{"formula": "non-crystalline In–Ga–Zn oxide with [In]:[Ga]:[Zn] = 3:1:2", "case": "O atom (bonded to 2 In, 1 Ga and 1 Zn; 3.43 Å from the defect) at an O vacancy (charge 0; the missing O was bonded to 3 In; nearest metals In at 1.3 Å, In at 1.9 Å, In at 2.6 Å, In at 3.6 Å and Zn at 3.8 Å)", "xc": "r2SCAN", "remark": "not checked against measurements; a learned potential made the glass; with the core hole its sign may differ", "O 1s BE shift (initial state only) vs. mean O BE of the defect-free film [eV]": 0.47, "O 1s BE shift (initial state only, same atom, defective minus pristine) [eV]": -0.04}
{"formula": "non-crystalline In–Ga–Zn oxide with [In]:[Ga]:[Zn] = 10:1:1", "case": "In atom (bonded to 5 O; 2.57 Å from the defect) at interstitial H (charge +1; as a hydroxyl; nearest metals In at 2.5 Å, In at 2.6 Å, Zn at 2.8 Å, In at 3.1 Å and Ga at 3.3 Å)", "xc": "HSE06 on r²SCAN geometries", "remark": "such values missed their lab check, which had only other elements; a learned potential made the glass", "¹¹⁵In nuclear quadrupole coupling constant (C_Q) [MHz]": -128}